Crystal	Symmetry	Theory	Result
Ti3Ni3InGa2	Amm2	r2SCAN meta-GGA	DOS near EF (about ±0.4 eV) 0.582 states/eV per atom; max. Γ phonon freq. (computed cell) 279.5 cm^-1; ΔH_mix relative to TiNiGa (P-62m) and TiNiIn (P-62m) 3.657 meV/atom
cubic Pd3Cu	Pm-3m, no. 221	optPBE-vdW	DOS near EF (about ±0.4 eV) 1.027 states/eV per atom
TiCrRu5Ir	Amm2	GGA-PBEsol	DOS near EF (about ±0.4 eV) 1.031 states/eV per atom; shear modulus (VRH average) 150.9 GPa; aggregate Young's modulus Y (VRH) 387.5 GPa; max. Γ phonon freq. (computed cell) 247.0 cm^-1; ΔH_mix relative to TiCrIr6 (P4/mmm) and TiCrRu6 (P4/mmm) -15.51 meV/atom; Hill-averaged Poisson ratio 0.284
PtGe	Imm2	rev-vdW-DF2	DOS near EF (about ±0.4 eV) 0.456 states/eV per atom; max. Γ phonon freq. (computed cell) 260.0 cm^-1
HfCoNiIn	I-4m2	DFT-LDA	DOS near EF (about ±0.4 eV) 0.853 states/eV per atom; largest single-site spin moment (m_max) 0.000 Bohr magnetons
tetragonal CuZnAl4	I41/amd, no. 141	DFT-LDA	DOS near EF (about ±0.4 eV) 0.264 states/eV per atom
hexagonal ordered SrCo3Al1.5Ga0.5	P-6m2, no. 187	GGA-PBEsol	DOS near EF (about ±0.4 eV) 1.113 states/eV per atom; spin polarization P close to the Fermi level -51.72 %; shear modulus (VRH average) 60.46 GPa; aggregate Young's modulus Y (VRH) 153.8 GPa; max. Γ phonon freq. (computed cell) 389.0 cm^-1; largest single-site spin moment (m_max) 0.784 Bohr magnetons
monoclinic ordered YHf0.75Zr0.25Sb	C2/m, no. 12	GGA-PBEsol	DOS near EF (about ±0.4 eV) 0.904 states/eV per atom; shear modulus (VRH average) 46.59 GPa; aggregate Young's modulus Y (VRH) 118.9 GPa; max. Γ phonon freq. (computed cell) 213.2 cm^-1; ΔH_mix relative to YZrSb (I4/mmm) and YHfSb (I4/mmm) -0.142 meV/atom; Hill-averaged Poisson ratio 0.276